When ordered MgS0.5Se0.5 (space group #160) is calculated with LDA, the shear modulus (Hill average) is 17.08 GPa, the Young's modulus (Hill average) is 46.52 GPa, the elastic constant C11 is 85.22 GPa, the elastic constant C12 is 44.24 GPa and the elastic constant C13 is 38.58 GPa.

We ran HSE06 on Ge2Si (space group #44) (pressure: 4 GPa) and found that its calculated smallest direct gap is 1.625 eV.

When Cs2YAuCl6 (space group #225) is calculated with PET-MAD-S 1.6 (machine-learned potential), the volume is 30.9 Å³ per atom.

We ran PBE+U on EuLu2ZnO5 (space group #140) and found that its largest spin moment on one atom is 6.730 μB.

Experiment gives Y3Ni13B2 (phase not stated) a saturation moment per atom of 0.0139 μB (5 K, in 5 T, weak ferromagnetism). When Y3Ni13B2 (space group P6/mmm) is calculated with TPSS, the magnetic moment is 0.07 μB per atom.

We ran PBE on inverse spinel Cd2SnO4 (space group #74) and found that its lattice constant a is 6.497 Å, its lattice constant b is 6.540 Å, its lattice constant c is 9.538 Å, its density is 6.679 g/cm³, its mean distance to the nearest neighbour is 2.137 Å and its shortest distance from Sn to another atom is 2.057 Å.

We ran PBE on Au2Ge2S5 (space group P-3m1) and found that its density is 6.879 g/cm³, its mean distance to the nearest neighbour is 2.596 Å, its lattice constant a is 3.778 Å, its lattice constant c is 13.66 Å and its mean distance from the S site to its 6 nearest neighbours is 2.676 Å.

When SnTe2 (space group I-42d) is calculated with SevenNet-l3i5+D3(BJ) (machine-learned potential), the volume is 35.4 Å³ per atom.